We ran PBEsol on Au2Sn (I4/mmm) (remark: doubtful) and found that its average v$_F$ is 10.81 10⁵ m/s.
When Ca$_2$Cu (I4/mmm) is calculated with WC+SOC, the average v$_F$ is 4.169 10⁵ m/s.
We ran HSE06 on CsAs (Cmcm) (remark: doubtful) and found that its average v$_F$ is 5.313 10⁵ m/s.
When CuLa$_2$Si (Pmmm) is calculated with optB88-vdW (remark: doubtful), the average v$_F$ is 3.242 10⁵ m/s.
We ran r2SCAN on hcp Cd (-0.75% [11$\bar{2}$0] uniaxial strain) (remark: doubtful) and found that its average v$_F$ is 12.64 10⁵ m/s.
We ran SOGGA on InSb (I41/amd) (remark: doubtful) and found that its average v$_F$ is 11.43 10⁵ m/s.
We ran PBEsol+D3(BJ) on AlGa$_2$Ge (P4/mmm) (remark: doubtful) and found that its average v$_F$ is 11.81 10⁵ m/s.
When AgBCu$_2$ (R3m) is calculated with r2SCAN (remark: doubtful), the average v$_F$ is 5.998 10⁵ m/s.
We ran TM on InMgRh$_2$ (Fm$\bar{3}$m) (remark: doubtful) and found that its average v$_F$ is 6.991 10⁵ m/s.
We ran PBEsol on LiMg$_2$Ni (P4/mmm) (remark: doubtful) and found that its average v$_F$ is 4.915 10⁵ m/s.
When LaSc (P4/nmm) is calculated with WC (remark: doubtful), the average v$_F$ is 2.046 10⁵ m/s.
We ran HSE06 on L12 LaSn$_3$ (Pm$\bar{3}$m) and found that its average v$_F$ is 6.792 10⁵ m/s.
When NiAs-type STi (ε$_{biax}$ = -2.4% in the (10$\bar{1}$0) plane) is calculated with r²SCAN+rVV10, the average v$_F$ is 2.981 10⁵ m/s, the strain energy per atom is 14.47 meV/atom and the mean in-plane stress (negative in compression) is -6.842 GPa.
We ran r²SCAN+rVV10 on Cu$_2$NiPt (P4/mmm) (remark: doubtful) and found that its average v$_F$ is 2.744 10⁵ m/s.
When BaMg (Fd$\bar{3}$m) is calculated with r2SCAN (remark: doubtful), the average v$_F$ is 3.709 10⁵ m/s.
When Cu$_2$LaSc (Fm$\bar{3}$m) is calculated with vdW-DF3-opt1 (remark: doubtful), the average v$_F$ is 2.963 10⁵ m/s.
We ran rev-vdW-DF2 on Mn$_2$NbTa (P4/mmm) (at the lattice parameters of HfNbMn$_2$) (remark: doubtful) and found that its average v$_F$ is 4.436 10⁵ m/s.
We ran optPBE-vdW on Pd$_2$Ta (Immm) and found that its average v$_F$ is 5.085 10⁵ m/s.
When Co$_2$NiW (P4/mmm) is calculated with SOGGA, the average v$_F$ is 2.389 10⁵ m/s.
When Co$_2$LiSn (Fm$\bar{3}$m) is calculated with HSE06, the average v$_F$ is 7.618 10⁵ m/s, the Poisson's ratio (Hill) is 0.245, the longitudinal acoustic velocity (polycrystalline average) is 5.669 km/s, the v$_t$ (polycrystal) is 3.296 km/s and the elastic-constant Debye temperature T$_D$ is 469.0 K.
We ran SOGGA on In$_2$PbSn (I$\bar{4}$m2) (+2% strain along [010], no Poisson relaxation) (remark: doubtful) and found that its average v$_F$ is 9.779 10⁵ m/s.
When Ag$_2$InNi (I4/mmm) is calculated with r²SCAN+rVV10 (remark: doubtful), the average v$_F$ is 8.763 10⁵ m/s.
When NRu$_2$Zr (Cmmm) is calculated with rMS-RPBEl (remark: doubtful), the average v$_F$ is 3.610 10⁵ m/s.
We ran HSE06 on LaMgSn$_2$ (P4/mmm) (remark: doubtful) and found that its average v$_F$ is 6.117 10⁵ m/s.
We ran PBEsol on TlErTe2 (No. 166) (remark: not the ground state) and found that its average v$_F$ is 0.630 10⁵ m/s, its spin polarization near the Fermi level is -87.63 % and its maximum site-projected spin moment is 2.615 μ_B.
When NTi$_2$ (P$\bar{3}$m1) (at the lattice parameters of Hf$_2$N) is calculated with HSEsol, the average v$_F$ is 3.495 10⁵ m/s.
We ran HISS on SbTiZn$_2$ (P4/mmm) (remark: doubtful) and found that its average v$_F$ is 6.279 10⁵ m/s.
When B2 FeSi (ε$_{biax}$ = +3% in the (001) plane) is calculated with LDA (remark: doubtful), the average v$_F$ is 1.732 10⁵ m/s.
We ran LDA on PdTa (P4/nmm) (ε$_{biax}$ = -1.5% in the (001) plane) (remark: doubtful) and found that its average v$_F$ is 4.429 10⁵ m/s.
We ran r2SCAN on AgRuW$_2$ (Cmmm) (remark: doubtful) and found that its average v$_F$ is 4.799 10⁵ m/s.
We ran HSE06 on GaPdZr (P$\bar{6}$m2) and found that its average v$_F$ is 5.107 10⁵ m/s.
We ran rSCAN on Ir$_3$Ru (Pmmm) (remark: doubtful) and found that its average v$_F$ is 5.622 10⁵ m/s.